First-principles data

Chromium diffusion by exchange with a vacancy in tetragonal Al3Ru2 (I4/mmm) (on the Al sublattice, in a pair with one Al vacancy) was studied in optB86b-vdW on r2SCAN geometries (remark: not checked against measurements; an upper bound; activation energies built on it missed their lab check), where its activation energy for migration within the (001) plane equals 0.83 eV, its upper bound on the barrier to 3D long-range migration, Em equals 3.62 eV and its E_saddle,max (solute hops) − E_min (solute–vacancy pair) equals 0.83 eV.
Os migration by the vacancy mechanism in WC (P-6m2) (on C's site, paired with a vacancy of C) was studied in PBEsol on r2SCAN geometries (remark: not checked against measurements; an upper bound; activation energies built on it missed their lab check), where its activation energy for migration within the (001) plane equals 3.78 eV, its upper bound on the barrier to 3D long-range migration, Em equals 5.11 eV and its E_saddle,max (solute hops) − E_min (solute–vacancy pair) equals 3.44 eV.
Within r²SCAN, diffusion of the pair of substitutional S and a vacancy on Si sites along the (112)[1-10] symmetric tilt grain boundary in C11b WSi2 (remark: not checked against measurements) is found to have a [1-10] migration barrier of 2.32 eV, a [11-1] migration barrier of 3.21 eV, a lowest activation energy for migration along the boundary minus that in the bulk of 1.04 eV and a migration barrier in the easiest direction minus the bulk's, plus the segregation energy of -1.18 eV.
Within RPBE, diffusion of tantalum-site zirconium via tantalum vacancies in θ-TaN (P-6m2) (path: the lowest for long-range travel) (remark: not checked against measurements) is found to have a barrier height for migration of 3.84 eV.
Manganese diffusion by exchange with a vacancy in tetragonal Al3Nb (I4/mmm) (on the Al sublattice, in a pair with one Al vacancy) was studied in r²SCAN (remark: not checked against measurements; activation energies built on it missed their lab check), where its activation energy for migration within the (001) plane equals 1.19 eV, its upper bound on the barrier to 3D long-range migration, Em equals 1.49 eV and its E_saddle,max (solute hops) − E_min (solute–vacancy pair) equals 1.19 eV.
Within RPBE on r2SCAN geometries, Mg migration by the interstitial mechanism in V2AlC (P63/mmc) (remark: not checked against measurements; a structure wasn't relaxed in its final electronic state) is found to have an activation energy for migration within the (001) plane of 0.42 eV, an upper bound on the barrier to 3D long-range migration, Em of 6.82 eV, a transition-state solution energy of Mg, highest saddle, vs. elemental bulk Mg of 4.81 eV, a true interstitial energy above the ground-state configuration on a host lattice site of 0.22 eV and a diffusion barrier between interstitial sites, excluding paths that rest on a host atom's site of 0.21 eV.
Within HSE06, Ag migration by the interstitial mechanism in zinc-blende ZnS (F-43m) (path: the lowest for long-range travel, charge +1) (remark: an unconfirmed saddle; not checked against measurements) is found to have a barrier height for migration of 0.26 eV.
Within optB86b-vdW on r2SCAN geometries, Sn migration by the interstitial mechanism in IrSi (Pnma) (axes b < a < c) (remark: not checked against measurements) is found to have a migration barrier Em (∥ [010]) of 2.25 eV, a barrier to long-range 3D migration of 2.38 eV and a transition-state solution energy of Sn, highest saddle, vs. elemental bulk Sn of 5.02 eV.
Within RPBE on r2SCAN geometries, potassium diffusion by exchange with a vacancy in hexagonal TaSi2 (P6222) (on the Si sublattice, in a pair with one Si vacancy) (remark: not checked against measurements; activation energies built on it missed their lab check) is found to have a migration barrier Em (∥ [001]) of 2.45 eV, an upper bound on the barrier to 3D long-range migration, Em of 2.56 eV and an E_saddle,max (solute hops) − E_min (solute–vacancy pair) of 2.25 eV.
Within r²SCAN, zirconium diffusion by exchange with a vacancy in hexagonal NbN (P-6m2) (on the Nb sublattice, in a pair with one Nb vacancy) (remark: not checked against measurements; activation energies built on it missed their lab check) is found to have an activation energy for migration within the (001) plane of 3.13 eV, an upper bound on the barrier to 3D long-range migration, Em of 3.29 eV and an E_saddle,max (solute hops) − E_min (solute–vacancy pair) of 2.44 eV.
Within PBEsol, Pd migration by the interstitial mechanism in MgO (Fm-3m) (path: the lowest for long-range travel, charge +2) (remark: not checked against measurements) is found to have a barrier height for migration of 1.01 eV, a migration volume ΔVm = ∂Em/∂P of -0.6 Å3, a minimum ∂Em/∂ε_biax over orientations, (001) plane, tensile strain positive of -32 meV/%, a biaxial strain sensitivity of the activation energy for migration, (001) plane, tension positive, signed maximum over orientations of 28 meV/%, a minimum strain derivative of the migration barrier over orientations, uniaxial stress along [110] (tensile strain positive) of -19 meV/% and a max. dE_m/dε over orientations (uniaxial stress ∥ [110], tensile ε > 0) of 32 meV/%.
Rh migration by the interstitial mechanism in WN (Pm-3m) was studied in optB86b-vdW on r2SCAN geometries (remark: not checked against measurements), where its barrier to long-range 3D migration equals 4.67 eV and its transition-state solution energy of Rh, highest saddle, vs. elemental bulk Rh equals 7.09 eV.
Within PBEsol on r2SCAN geometries, osmium diffusion by exchange with a vacancy in cubic Cu (Fm-3m) (on the Cu sublattice, in a pair with one Cu vacancy) (remark: not checked against measurements) is found to have a barrier to long-range 3D migration of 1.57 eV, an E_saddle,max (solute hops) − E_min (solute–vacancy pair) of 1.57 eV and an impurity–vacancy binding energy (positive if attractive) of 0.03 eV.
Within r²SCAN, diffusion of the pair of substitutional Cl and a vacancy on Ru sites in bulk CsCl-type RuAl (remark: not checked against measurements) is found to have a migration energy (Em) of 2.29 eV.
Magnesium diffusion by exchange with a vacancy in hexagonal Ti3SiC2 (P63/mmc) (on the Si sublattice, in a pair with one Si vacancy) was studied in RPBE on r2SCAN geometries (remark: not checked against measurements; activation energies built on it missed their lab check), where its activation energy for migration within the (001) plane equals 1.11 eV and its E_saddle,max (solute hops) − E_min (solute–vacancy pair) equals 1.11 eV.
Within RPBE on r2SCAN geometries, platinum diffusion by exchange with a vacancy in hexagonal MoP (P-6m2) (on the Mo sublattice, in a pair with one Mo vacancy) (remark: not checked against measurements; a structure wasn't relaxed in its final electronic state; a saddle isn't fully relaxed; an upper bound; activation energies built on it missed their lab check) is found to have an activation energy for migration within the (001) plane of 3.61 eV, an upper bound on the barrier to 3D long-range migration, Em of 5.00 eV and an E_saddle,max (solute hops) − E_min (solute–vacancy pair) of 0.63 eV.
Titanium diffusion by exchange with a vacancy in cubic NbC (Fm-3m) (on the Nb sublattice, in a pair with one Nb vacancy) was studied in PBEsol on r2SCAN geometries (remark: not checked against measurements; the ideal crystal is unstable in this method; activation energies built on it missed their lab check), where its barrier to long-range 3D migration equals 5.26 eV and its E_saddle,max (solute hops) − E_min (solute–vacancy pair) equals 4.58 eV.
diffusion of the pair of substitutional P and a vacancy on Al sites along the Σ5 (310)[001] symmetric tilt grain boundary in CsCl-type RhAl was studied in PBEsol (remark: not checked against measurements), where its [001] migration barrier equals 1.57 eV.
Antimony diffusion by exchange with a vacancy in cubic Al2Au (Fm-3m) (on the Al sublattice, in a pair with one Al vacancy) was studied in optB86b-vdW on r2SCAN geometries (remark: not checked against measurements; activation energies built on it missed their lab check), where its barrier to long-range 3D migration equals 0.98 eV and its E_saddle,max (solute hops) − E_min (solute–vacancy pair) equals 0.98 eV.
Within PBEsol on r2SCAN geometries, yttrium diffusion by exchange with a vacancy in cubic Rh (Fm-3m) (on the Rh sublattice, in a pair with one Rh vacancy) (remark: not checked against measurements) is found to have a barrier to long-range 3D migration of 1.98 eV, an E_saddle,max (solute hops) − E_min (solute–vacancy pair) of 0.41 eV and an impurity–vacancy binding energy (positive if attractive) of 0.56 eV.
Interstitial rhenium diffusion in tetragonal MoSi2 (I4/mmm) was studied in PBEsol on r2SCAN geometries (remark: not checked against measurements), where its activation energy for migration within the (001) plane equals 1.36 eV, its barrier to long-range 3D migration equals 2.09 eV, its true interstitial energy above the ground-state configuration on a host lattice site equals 0.09 eV and its diffusion barrier between interstitial sites, excluding paths that rest on a host atom's site equals 1.27 eV.
Beryllium diffusion by exchange with a vacancy in hexagonal Ti5Si3 (P63/mcm) (on the Ti sublattice, in a pair with one Ti vacancy) was studied in optB86b-vdW on r2SCAN geometries (remark: not checked against measurements; an upper bound; activation energies built on it missed their lab check), where its migration barrier Em (∥ [001]) equals 2.39 eV, its upper bound on the barrier to 3D long-range migration, Em equals 2.73 eV and its E_saddle,max (solute hops) − E_min (solute–vacancy pair) equals 1.14 eV.
Calcium diffusion by exchange with a vacancy in orthorhombic TiSi2 (Fddd) (replacing silicon, with a silicon-site vacancy as its partner, axes labelled in order of increasing length a, b, c) was studied in optB86b-vdW on r2SCAN geometries (remark: not checked against measurements; activation energies built on it missed their lab check), where its migration barrier Em (∥ [1-10]) equals 1.70 eV, its upper bound on the barrier to 3D long-range migration, Em equals 1.70 eV and its E_saddle,max (solute hops) − E_min (solute–vacancy pair) equals 1.65 eV.
Interstitial titanium diffusion in α-quartz GeO2 (P3121) (path: the lowest for long-range travel along one line, charge +4) was studied in r²SCAN (remark: not checked against measurements), where its barrier height for migration equals 1.13 eV.